Simulation summary

formula; symmetry; case; method; remark; result
baddeleyite (ZrO2); -; Sc–vacancy defect pair (Sc_Zr–v_O), charge 0, spin 1/2, on the O site with 3 Zr at a mean 2.09 Å, about C1 symmetry, nucleus: Zr with 7 O at 2.06 to 2.27 Å, 3.4 Å from the atom with the most spin; DD-PBE0 on HSE06 geometries; "hardly checked against measurements for such a metal; the orbital term is left out, and may be large; the isotropic part lacks core polarization"; b(⁹¹Zr) (axial hf coupling, A∥ = a + 2b) -0.43 MHz
O vacancy near the interface of orthorhombic Hf0.5Zr0.5O2(100) on amorphous SiO2; -; 1.8 Å into the orthorhombic Hf0.5Zr0.5O2 from interface 2; HISS; "one site in one model; the same calculation in HSE06 missed its lab check"; "E_t − E_V (+2/+1, o-Hf0.5Zr0.5O2) 4.42 eV; E_t − E_V (+1/0, o-Hf0.5Zr0.5O2) 4.68 eV; E_t − E_V (0/-2, o-Hf0.5Zr0.5O2) 5.76 eV"
elementary step *SiFI2 → *SiI2 + *F on the Ni/Si-terminated (010) facet of NiSi in the cell setting with b < a < c; -; -; optB88-vdW//rev-vdW-DF2; not checked against measurements; ΔE_r (each adsorbed species calculated separately) -0.72 eV
rutile TiO2; -; Ru substitutional on Ti (Ru_Ti), net spin 1 μB at charge -1 and 0 μB at charge -2; DD-r2SCAN; "depends on the cell's size; such barriers missed their lab check, and real ones can be far lower"; "classical barrier to electron trapping by the defect in charge state -1, from configuration-coordinate curves 0.02 eV; Marcus-theory energy barrier to electron capture, initial charge -1 0.02 eV"
(111) surface of germanium with every outermost atom terminated by a single hydrogen atom; -; etch step (*Ge)SiH2F → *GeF + SiH2(g) (SiH2 leaving), 1.25 nm² cell; HSE06-D3(BJ)//r2SCAN+rVV10 with a ωB97M-V cluster correction; "r2SCAN+rVV10 missed its lab check on barriers; a lower path may exist; other bonds change too; the products lie above the transition state; the saddle covers only part of the step"; "activation energy barrier 2.79 eV; overall activation energy (maximum energy rise from any state to any later state, desorption included) 3.63 eV"
InSb (F-43m) with Be on 3.12% of the In sites (4.5×10²⁰ cm⁻³); -; periodic array of neutral dopants, at the undoped r2SCAN+rVV10 lattice, no spin-orbit coupling; HSE06 on r2SCAN geometries; not checked against measurements; scattering potential of the dopant for valence band holes (product of cell volume and r.m.s. matrix element, wave vector change 0.48 Å⁻¹, 0.25 eV from the band edge) 44 eV Å³
Ga-Zn-O in the amorphous phase (Ga:Zn at. ratio 1:2); -; O atom (neighbours Ga at 1.82 Å (which has 4 O), Zn at 1.94 Å (4 O), Zn at 1.96 Å (4 O)), defect-free, quenched sample 4, 1 eV broadening, energy scale calibrated to ZnO's measured peak; r2SCAN with a full core hole; "not checked against measurements; a learned potential made the glass"; "maximum cross-section σ_max of the 1st of 3 O K-edge absorption peaks 0.97 Mb; O K-edge XAS peak cross-section (peak 2 of 3) 0.88 Mb; σ_abs at the 3rd of 3 O K-edge peaks 0.50 Mb"
GaAs; -; As self-interstitial (As_i), net spin 0 μB at charge +1 and 1 μB at charge 0, in a metastable form at charge +1; r2SCAN; this method missed its lab check; "(+/0) thermodynamic transition level above the valence band edge 0.15 eV; (+/0) thermodynamic transition level below the conduction band edge 0.81 eV"
ordered Hf0.5Zr0.5O2; No. 2; Ba substitutional on Hf (Ba_Hf), an ordered alloy; r2SCAN with HSE06 band edges + a polaron self-interaction correction; "a charge may not be stable; such peaks were too low in GaN"; peak photon energy emitted if electron capture by the -1 charge state is radiative 2.46 eV
amorphous HfO2 with 6.7 OH per nm²; -; "band of the bend of OH bonded to two Hf (the 2nd highest in wavenumber of 4 such; one mode per cell) at the reacting site after the step O-H* + MoO2Cl2 → O-MoO2Cl* + HCl, 1.2 nm² cell"; PBEsol; "not checked against measurements; one small patch, and a learned potential made the glass; the product may have lower forms"; infrared band strength per cell for out-of-plane polarisation 3.8 km/mol
α-cristobalite SiO2(101) with 4.9 single silanols per nm²; -; "band of the O-H stretch of weakly hydrogen-bonded OH bonded to Si (the lower in wavenumber of 2 such; 3 modes per cell) at the reacting site before the step O-SiMe3* + AlCl3 → O-AlCl2* + SiMe3Cl (earlier: SiMe3(NMe2) binds at O-H and loses NMe2 as HNMe2), 1.6 nm² cell"; PBEsol; not checked against measurements; infrared band strength per cell for out-of-plane polarisation 42 km/mol
4H-SiC; No. 186; F–Ti defect pair (F_C–Ti_Si), 4H polytype, charge 0, spin 1/2, on the hexagonal site of Si and the quasi-cubic site of C, about Cs symmetry, nucleus: Ti with 3 C at 1.99 to 2.08 Å and 1 F at 2.02 Å, part of the defect and with the most spin; DD-PBE0 on HSE06 geometries; not checked against measurements; quadrupole coupling constant eQV_zz/h for titanium-47 22.9 MHz
InP; -; C–vacancy defect pair (C_P–v_P), charge +2, Cs symmetry, local vibrational mode: the 2nd highest of 3; RPBE at r2SCAN's lattice; -; harmonic mode frequency ω (64-site supercell, Brillouin zone sampled at one point) 545 cm^-1
initially bare tetragonal SrTiO3(001), SrO-ended, after replacing 0.8 O per nm² by S; -; 1.21 nm² cell; r2SCAN+rVV10; -; "mean Bader atomic charge of added S coordinated to 4 Sr and 1 Ti -1.49 e; S–Ti bond length averaged over added S with 4 Sr and 1 Ti neighbours 2.856 Å; mean S–Sr distance for added S bonded to 4 Sr and 1 Ti 2.970 Å"
rhombohedral Bi2Se3; R-3m; Te on Se's site, on the 6c site with 3 Bi neighbours at a mean 2.85 Å; DD-RSH-CAM; this method missed its lab check; only thermodynamically stable charge state 0.00 e
the aqueous cleavage of the Si-Br bond of Si(SiH3)3-Br (a cluster model of silicon after a halogen's etch) by water; -; 4 further explicit waters, in pure water, associative path; ωB97M-V/SMD//B3LYP-D4; "this method missed its lab check; rough, as its top isn't a saddle"; "gas-phase electronic component of the free-energy barrier at 25 °C 16.1 kJ/mol; implicit-solvent correction to the activation free energy at 25 °C -36.2 kJ/mol; ZPE contribution to ΔG‡ at 25 °C 4.9 kJ/mol; ΔH_therm contribution to ΔG‡(25 °C) 3.4 kJ/mol; −TΔS‡ at 25 °C 44.1 kJ/mol"
single Ta atom inserted into an organosilicate glass network (SiCOH) with a 2:3 ratio of methyl groups to Si atoms; -; charge 0, mean over cells' lowest sites; r2SCAN; "not checked against measurements; the glass is a bond-switching model"; "dissolution energy relative to bulk Ta 3.97 eV; solution energy referenced to the isolated Ta atom -3.95 eV"
the gas-phase dissociative ionization e⁻ + Hf(vinyl)(NMe2)3 → Hf(NMe2)3⁺ + C2H3 + 2 e⁻; -; -; ωB97M-V//ωB97X-D3(BJ); not checked against measurements; thermochemical onset at 0 K 9.20 eV
orthorhombic (Pca2_1) HfO2(111) ferroelectric capacitor with Ru(0001) electrodes at zero bias; -; 6 cation planes thick, hcp Ru strained to fit the film, abrupt single-domain model, polarization counted from cubic fluorite, with 1/2 H added for each outermost cation at its top interface; PBEsol on r2SCAN+rVV10 geometries; not checked against measurements; "difference in average electron barrier height of the two interfaces (polarization up minus down) -0.10 eV; energy of the up-polarized state relative to the down-polarized state -0.16 J m-2"
reaction Mo(CH2CHCH2)Cp(CO)2* → Mo(CH2CHCH2)(CO)2* + (Cp)* on Mo(321) precovered with 1.8 (Cp) per nm²; -; 1.67 nm² cell; r2SCAN+rVV10//rev-vdW-DF2; "the same calculation in rev-vdW-DF2 missed its lab check on clean surfaces' barriers; an adsorbate's ring lies on the surface, and has nearly left its metal; it may split as it lands; the barrier may be far too high, as the path may not begin at the reactant's lowest pose; a lower path, on which other bonds change too, may exist; only an estimate, as no saddle converged"; activation energy (E_a) relative to the adsorbed reactant state 5.22 eV
breaking of the silicon-silicon bond in SiH(SiH3)2-SiH3 (a molecular model of silicon) by the F⁻ ion in water; -; 4 further explicit waters, etchant at 1 mol/L, associative path; r2SCAN-D4/SMD//B3LYP-D4; "this method missed its lab check; the change with temperature is unreliable"; decadic logarithm of the Eyring–Polanyi rate per bond in s⁻¹ at 80 °C with etchant at 1 mol dm⁻³ -5.6
P42/nmc tetragonal Hf0.5Zr0.5O2:(Y,F), Y on 3.12% of cation sites, F on 1.56% of anion sites; -; stress-free, one quasi-random Zr16Hf15YO63F cell; r2SCAN; not checked against measurements; "shortest axis of the pseudocubic unit cell 5.086 Å; intermediate pseudocubic lattice constant 5.088 Å; pseudocubic long-axis length 5.223 Å"
otherwise clean (10-10)-oriented InN surface; -; "reaction Ga(CH3)2* + H* → GaCH3* + CH4(g) (elimination from an adsorbed fragment; the group's CH3 leaves with the other site's H) at two bonded surface atoms (In-H and N-Ga(CH3)2), 1.61 nm² cell"; r2SCAN+rVV10; "a carrier lies partly on the slab's underside; the surface rearranged as it relaxed"; "ZPVE correction to the activation barrier -0.07 eV; ΔZPE of reaction (to separated products) 0.06 eV"
In-Zn-O in the amorphous phase (In:Zn at. ratio 2:1); -; "In atom (neighbours O at 2.09, 2.16 and 2.18 Å; H at 1.87 Å; nearest metal In at 3.26 Å; 1.87 Å from the defect) at an O vacancy with one H 3.3 Å away (charge 0; as H on metal; the missing O was bonded to 1 In and 2 Zn; the metals nearest to the vacant site are In at 2.0 Å, In at 2.0 Å, In at 2.6 Å, In at 2.7 Å and In at 3.8 Å)"; LAK on r2SCAN geometries; "a learned potential made the glass; it may ionize in a larger cell; this form is never the stable one in HSE06"; "s-projected atomic spin population (PAW sphere) 0.045 electrons; p-projected spin density integrated over the atomic PAW sphere 0.042 electrons; d spin density integrated over the atom's PAW sphere 0.009 electrons"